Computed values

Task: estimate the r2SCAN+rVV10 result for the As_{i} defect in alpha-stannous oxide.
Answer: distance from the As atom to its nearest neighbour, Sn (charge 0) 2.41 Å and distance from the As atom to its nearest neighbour, Sn (charge -1) 2.39 Å